First-principles data

* GaAlAs2 (C222, No. 21), neutral point defect Cu_i, 24-atom supercell, referenced to the pure elements: PBE formation energy 1.68 eV
* (1 1 0)-oriented antifluorite Mg2Si surface, slab thickness = 6.7 Å: PBE work function 4.07 eV